We ran rev-vdW-DF2 on Co(tmeda) adsorbed on Al/Co-terminated CoAl(110) (tmeda: tetramethylethylenediamine) and found that its shortest bond from adsorbate Co to surface Co is 2.30 Å, its shortest bond from adsorbate Co to surface Al is 2.67 Å, its longest Co-N bond length within the adsorbate is 2.24 Å, its C-N bond length within the adsorbate is 1.48 Å and its C-C bond length within the adsorbate is 1.51 Å.

When an In-vacancy complex (V_{Si}–In_{Si}) in diamond cubic Si (charge -2, spin 1/2, about C2h symmetry, nucleus: Si with 4 Si at 2.35 to 2.37 Å, 2.35 Å from the atom with the most spin, mean of 4 alike) is calculated with r2SCAN on HSE06 geometries (remark: the isotropic part lacks core polarization), the isotropic ²⁹Si hyperfine coupling a is -0.20 MHz and the axial ²⁹Si hyperfine coupling b (A∥ = a + 2b) is -2.20 MHz.

We ran RPBE-D3//r2SCAN+rVV10 on H2O adsorbed at a hydroxylated β-Ga2O3(010) surface with 5.8 singly coordinated and 5.8 bridging OH per nm² (molecular adsorption, coverage 0.73 nm⁻²) (remark: not checked against measurements) and found that its adsorption energy (negative if bound) is -0.68 eV.

We ran DFT-r2SCAN on an O atom (bonded to 4 In at 2.13 to 2.29 Å) (the higher in coupling of 2 such) in amorphous In-Ga-Zn oxide (In:Ga:Zn = 4:1:1) (defect-free, quenched sample 4) (remark: such values missed their lab check; a learned potential made the glass) and found that its quadrupole coupling C_Q of ¹⁷O is 1.17 MHz and its field-gradient asymmetry η is 0.66.

We ran rev-vdW-DF2 on the bond scission of adsorbed CH2NH that gives CH2N* and H* on molybdenum (110) (remark: this method missed its lab check) and found that its activation barrier from the adsorbed reactant is 0.99 eV and its energy of the transition state relative to the gas-phase reactant is -1.67 eV.

When an O atom (bonded to 1 In, 1 Ga and 1 Zn; 2.79 Å from the defect) at an O vacancy (charge +2; the missing O was bonded to 1 In, 2 Ga and 1 Zn; nearest metals In at 2.4 Å, Ga at 2.5 Å, Zn at 2.5 Å, Ga at 2.7 Å and Ga at 3.3 Å) in low-density amorphous InGaZnO4 (5.53 g/cm³) is calculated with HSE06 on r2SCAN geometries (remark: such values missed their lab check; a learned potential made the glass), the quadrupole coupling C_Q of ¹⁷O is 5.17 MHz.

We ran ωB97M-V//ωB97X-D3(BJ) on the gas-phase dissociation Ge(OMe)2 → Ge(OMe) + OCH3 (remark: not checked against measurements) and found that its bond dissociation energy at 0 K is 3.91 eV.

When Nb incorporated on the Zr sublattice (Nb_{Zr}) in ferroelectric orthorhombic ZrO2 is calculated with DFT-HSE06 (remark: this method missed its lab check), the highest stable charge is 1 e and the lowest stable charge is -1 e.

When the bond scission of adsorbed CCH2CHC that gives CCHCHC* and H* on iridium (211) is calculated with harmonic transition-state theory on rev-vdW-DF2 (remark: this method missed its lab check on barriers), the log10 of the forward rate constant in s⁻¹ (200 °C) is 4.3, the log10 of the forward rate constant in s⁻¹ (300 °C) is 5.8, the log10 of the forward rate constant in s⁻¹ (400 °C) is 6.9 and the log10 of the backward rate constant in s⁻¹ (300 °C, per site at unit coverages) is 2.4.

When an interstitial N2 molecule in amorphous In-Ga-Zn oxide (In:Ga:Zn = 3:1:1) (at a site beside a void where it rests at charge 0 as an N2 molecule, with N bonded to no metal, and N bonded to no metal, Fermi level at the conduction band minimum, against N2 gas) is calculated with DD-PBE0 (remark: a learned potential made the glass; not checked against measurements; without dispersion; one site in one model), the formation energy (charge 0) is 1.02 eV.

We ran ωB97M-V/SMD//B3LYP-D4 on the aqueous cleavage of the Si-Si bond of Si(OH)F-Si on an edge of a ten-atom cage cut from silicon and capped with H, as on a (100) face (a cluster model of silicon) by OH⁻ (3 further explicit waters, etchant at 1 mol/L, associative path) (remark: this method missed its lab check) and found that its gas-phase electronic part of the Gibbs energy barrier at 25 °C is 22.8 kJ/mol, its continuum solvation part of the Gibbs energy barrier at 25 °C is 31.9 kJ/mol, its zero-point part of the Gibbs energy barrier at 25 °C is -3.6 kJ/mol, its thermal enthalpy part of the Gibbs energy barrier at 25 °C is -6.2 kJ/mol and its entropic (-TΔS) part of the Gibbs energy barrier at 25 °C is 14.4 kJ/mol.

We ran PBE0-D3(BJ)/SMD//B3LYP-D4 with no outer waters on [Au(H2O)4]^3+ + C6H4N3^- <=> [Au(C6H5N3)(OH)(H2O)2]^2+ + H2O (aqueous) (ligand, in any protonation state: benzotriazole) (remark: the same calculation in ωB97M-V/SMD missed its lab check; the method's mean absolute error on like measurements is 8.8 log units) and found that its log10 of the binding constant at 25 °C is 44.8.